DFT results

| compound | symmetry | system | functional | remark | surface energy γ [J/m²] |
|---|---|---|---|---|---|
| tetragonal W₂Ti(110) surface | I4/mmm, no. 139 | d_slab = 11.1 Å | MACE-MPA-0 (machine-learned potential) | - | 2.8 |
| monoclinic TaMg₂N₃(010) surface | C2/m, no. 12 | d_slab = 9.2 Å | WC | doubtful: it includes the strain energy of another functional's geometry | 3.1 |
| orthorhombic Sc₂YN₃(100) surface | Pmmn, no. 59 | d_slab = 4.9 Å | BEEF-vdW | doubtful: it includes the strain energy of another functional's geometry | 2.8 |
| SrLa5Ag6 | Cmmm | (100) surface, 8.0 Å film | r2SCAN meta-GGA | - | 0.8 |
| monoclinic Cu₇Ni₃(110) surface | C2/m, no. 12 | d_slab = 10.2 Å | DFT-LDA | doubtful: it includes the strain energy of another functional's geometry | 2.7 |
| monoclinic TaZrC₂(010) surface | C2/m, no. 12 | d_slab = 6.4 Å | GGA-PBEsol | - | 3.6 |
| monoclinic GdNbO₄ (gadolinium niobate) | P2/c, no. 13 | (010) surface plane, d_slab = 10.9 Å | HSE03 | doubtful: it includes the strain energy of another functional's geometry | 1.3 |
| orthorhombic Zn₄YCa(100) surface | Immm, no. 71 | d_slab = 4.4 Å | r2SCAN meta-GGA | - | 1.0 |
| tetragonal Zn₃Hf₅(110) surface | P4/mmm, no. 123 | d_slab = 9.0 Å | MACE-MPA-0 (machine-learned potential) | - | 1.7 |
| trigonal Sn₆Cu₄AuCo(101̄0) surface | P3̄m1, no. 164 | d_slab = 10.6 Å | GGA-PBEsol | - | 1.0 |
| monoclinic Co₂La₂Ge₂N(010) surface | C2/m, no. 12 | d_slab = 7.9 Å | HSE06 hybrid DFT | doubtful: it includes the strain energy of another functional's geometry | 1.4 |
| tetragonal Sn₄CdSe₅(110) surface | I4/m, no. 87 | d_slab = 13.2 Å | HISS | doubtful: it includes the strain energy of another functional's geometry | 0.1 |
| monoclinic TiVLiSe₄(010) surface | Cm, no. 8 | d_slab = 5.2 Å | MACE-MPA-0 (machine-learned potential) | - | 0.5 |
| tetragonal AlCd₂AgSe₄(100) surface | I4̄2m, no. 121 | d_slab = 9.0 Å | r2SCAN+D3(BJ)-ATM | doubtful: it includes the strain energy of another functional's geometry | 0.7 |
| monoclinic Ga₄Ir₂Sc₃(110) surface | C2/m, no. 12 | d_slab = 7.8 Å | PET-MAD-S 1.6 (machine-learned potential) | - | 1.7 |
| tetragonal AlZn₂MgCa(100) surface | I4̄m2, no. 119 | d_slab = 10.5 Å | GGA-PBEsol | - | 1.0 |